Simulation summary

Compound; System; Theory; Remark; Result
amorphous organosilicate dielectric (SiCOH) averaging 0.67 methyl groups per silicon atom (simulated as Si27C18O45H54); reaction Si-O + CH3OH → Si-OCH3 + H-O of one molecule with one Si-O bond, at one 1.63 Å bond picked for a low transition state, with the attacked Si bonded to 4 O, and the leaving O to 2 Si at an angle of 134° to the bond; transition-state theory on r²SCAN+rVV10; "not checked against measurements; the glass is a bond-switching model; may be several orders of magnitude too high; no tunnelling or back reaction"; "log10 of the reaction rate constant k in s⁻¹ at 25 °C, starting from the molecular precursor state beside the bond -9.5; lg r at 25 °C (reaction frequency r per bond in s⁻¹, gas uptake equilibrated at 1 bar) -9.7"
inward diffusion of H at the Al/Sc-terminated Al3Sc(111) surface; 1.1 H atoms/nm², from its most stable site up to 2.15 Å deep to that 2.15 to 4.3 Å deep, no tunneling; RPBE + harmonic transition-state theory on rescaled rev-vdW-DF2 geometries and vibrations; not checked against measurements; "log₁₀(k/s⁻¹) at 200 °C 9.4; log₁₀(k/s⁻¹) at 300 °C 10.1; log₁₀(k/s⁻¹) at 400 °C 10.5"
Si32C16O48H32 model of organosilicate glass (SiCOH) in which one bridge in four is CH2; reaction Si-O + HBr → Si-Br + H-O of one molecule with one Si-O bond, at one 1.63 Å bond picked for a low transition state, with the attacked Si bonded to 3 O and 1 C, and the leaving O to 2 Si at an angle of 130° to the bond; transition-state theory on r²SCAN+rVV10; "not checked against measurements; the glass is a bond-switching model; may be several orders of magnitude too high; rough, as the saddle's unstable mode wasn't resolved; the attacked bond doesn't fully break; no tunnelling or back reaction"; "log10 of the reaction rate constant k in s⁻¹ at 25 °C, starting from the molecular precursor state beside the bond -7.1; lg r at 25 °C (reaction frequency r per bond in s⁻¹, gas uptake equilibrated at 1 bar) -10.4"
diffusion of subsurface N toward the stepped Ir(211) surface; 1.4 N atoms/nm², from its most stable site 2.15 to 4.3 Å deep to that up to 2.15 Å deep; RPBE + harmonic transition-state theory on rescaled rev-vdW-DF2 geometries and vibrations; -; "log₁₀(k/s⁻¹) at 200 °C -4.1; log₁₀(k/s⁻¹) at 300 °C -1.1; log₁₀(k/s⁻¹) at 400 °C 1.0"
H diffusion toward the bulk at the Rh(111) surface; the most weakly bound atom of an adsorbed layer of 14.2 H atoms/nm² (8 per cell), with the others left on the surface, from its most stable site on the surface to that up to 2.15 Å deep, no tunneling; rev-vdW-DF2 + harmonic transition-state theory; not checked against measurements; "log₁₀(k/s⁻¹) at 200 °C 3.7; log₁₀(k/s⁻¹) at 300 °C 5.3; log₁₀(k/s⁻¹) at 400 °C 6.5"
gas-phase reaction AlHI2 → AlI + HI; -; transition-state theory on ωB97M(2)//PBE0-D3(BJ) with Lindemann falloff; the same calculation in ωB97M-V missed its lab check on main-group rates; log10 of the pressure-dependent rate constant in s⁻¹ at 300 °C and 100 Pa of N2 -11.1
the gas-phase reaction Al(CH3)3 → Al(CH2)(CH3) + CH4; -; transition-state theory on PBE0-D3(BJ) with Lindemann falloff; the same calculation in ωB97M-V missed its lab check on main-group rates; log10 of the pressure-dependent rate constant in s⁻¹ at 300 °C and 100 Pa of N2 -15.3
inward diffusion of H at the Ru/Si-terminated CsCl-type RuSi(110) surface; 1.4 H atoms/nm², from its most stable site up to 2.15 Å deep to that 2.15 to 4.3 Å deep, no tunneling; RPBE + harmonic transition-state theory on rescaled rev-vdW-DF2 geometries and vibrations; not checked against measurements; "log₁₀(k/s⁻¹) at 200 °C 5.2; log₁₀(k/s⁻¹) at 300 °C 6.5; log₁₀(k/s⁻¹) at 400 °C 7.5"